compound	symmetry	theory	result	expt.
MgAs2O6	No. 162	r2SCAN meta-GGA	density 5.00 g/cm³; cohesive energy 4.49 eV/atom	-
diaspore (AlO(OH))	No. 62	r2SCAN+rVV10	density 3.41 g/cm³; energy above competing phases -23 meV/atom; cohesive energy 5.49 eV/atom	density 3.4 g/cm³ (diaspore)
Na3Mg2SbO6	C2/m	r2SCAN+rVV10	volume 10.9 Å³ per atom	-
HfO2: monoclinic HfO2 with 1 Cu, 1 F and 1 H added, and 1 O removed, in charge state +1, structure 0a8687	-	r2SCAN meta-GGA	energy from the start -1.33 eV	-